First-principles data

HfSSe, sheet, two layers, turned 180°, Se over S
functional: rev-vdW-DF2
remark: doubtful
EA: 5.2 eV

monoclinic PbInNi₄La₂ (P2/m), SL with (m, n) = (2, 2)
functional: PET-OMat-S (machine-learned potential)
G_VRH: 27.73 GPa
isotropic Young's modulus in the Voigt–Reuss–Hill (VRH) scheme: 73.86 GPa
Hill-averaged Poisson ratio: 0.332
longitudinal acoustic velocity (polycrystalline average): 3.562 km s⁻¹
transverse wave speed cT in a polycrystalline solid: 1.787 km s⁻¹
Debye temperature ΘD from the average sound velocity: 220.0 K

tetragonal PtNiFeV (P4/mmm), SL with (m, n) = (1, 1)
functional: DFT-LDA
remark: doubtful
mean atomic volume: 12 Å^3/atom

SrCaVO3 (P2/c), 2 + 2 superlattice
functional: PBEsol+DMFT
remark: not the ground state
maximum long-time d-shell magnetic moment in the paramagnetic phase: 2.925 μ_B
maximum instantaneous local moment of a d shell: 3.002 μ_B

EuFCl (P4/nmm)
functional: mTASK
magnetic moment per atom: 2.3 μ_B/atom

rhombohedral Sc₂AsBi (R-3m)
functional: PET-OMat-S (machine-learned potential)
stiffness matrix element C44: 48.76 GPa
largest normal-mode wavenumber at the simulation cell's Brillouin-zone center: 219.5 cm^-1
Hill-averaged Poisson ratio: 0.293
longitudinal acoustic velocity (polycrystalline average): 4.157 km s⁻¹
transverse wave speed cT in a polycrystalline solid: 2.251 km s⁻¹
Debye temperature ΘD from the average sound velocity: 259.8 K

trigonal InGaSeS (P3m1)
functional: HSE06+D3
theoretical electronic band gap: 1.7 eV

trigonal Ir₂TeSeF₂ (P3m1), SL with (m, n) = (1, 1)
functional: rev-vdW-DF2
mean atomic volume: 18 Å^3/atom

rock-salt cadmium telluride
functional: MS2
density of states within about 0.4 eV of the Fermi energy: 0.436 states/eV per atom

tetragonal Cu₃BaSi (P4/nmm)
functional: MS-PBEl
density of states within about 0.4 eV of the Fermi energy: 0.470 states/eV per atom

orthorhombic Al₃CuPtRu (Cmmm), SL with (m, n) = (1, 1)
functional: r²SCAN
density ρ: 9.047 g/cc
nearest-neighbor distance averaged over all atoms: 2.565 Å
length of lattice vector a: 4.260 Å
cell parameter along the b axis: 12.85 Å
cell length c: 5.910 Å
average distance from Ru to its 14 nearest neighbors: 2.755 Å

trigonal NbTaLi₂O₄ (P-3m1), SL with (m, n) = (2, 2)
functional: r²SCAN
harmonic average of the effective mass of holes over crystal directions: 0.850 mₑ